DFT results

At the r2SCAN level, tetragonal platinous sulfide (PtS) (No. 131) shows a cohesive energy of 4.86 eV per atom. In experiments on it, the cohesive energy is 4.83 eV per atom.

At the r2SCAN+rVV10 level, cubic ammonium chloride (NH$_4$Cl) (No. 215) shows a cohesive energy of 3.28 eV per atom. As measured, NH4Cl (solid, Pm-3m) has a cohesive energy of 1780 kJ/mol (standard enthalpy of atomisation).

At the r2SCAN level, RbH2PO4 (I-42d) shows a cohesive energy of 4.47 eV per atom.

According to r2SCAN, CdMoTeO6 (P-421m) has a cohesive energy of 4.52 eV per atom.